1. Al2ZnNi2 (space group P4/mbm): HSE06 density of states within about 0.4 eV of the Fermi energy 0.159 states/eV per atom, Voigt–Reuss–Hill shear modulus 80.77 GPa, VRH Young's modulus 203.3 GPa, C11 245.0 GPa, C12 86.80 GPa, C13 98.13 GPa
2. GeSi15 (space group R3), Sb atom occupying a Si lattice site (site 5 of 7), substituted fraction x = 1/30: r2SCAN-L density of states within about 0.4 eV of the Fermi energy 0.188 states/eV per atom
3. Sn3Pd4Sr2As (space group P-4m2), Au atom occupying a Pd lattice site (site 3 of 3), substituted fraction x = 1/16: HSE06 density of states within about 0.4 eV of the Fermi energy 0.385 states/eV per atom
4. HfZrCo2Zn (space group Imm2): PBEsol (remark: doubtful: it relaxed to a cell whose proportions differ from the given one's by over 8%) density of states within about 0.4 eV of the Fermi energy 0.864 states/eV per atom, Hf2Co2Zn–Zr2Co2Zn mixing energy (Immm endmembers as reference) 1.549 meV/atom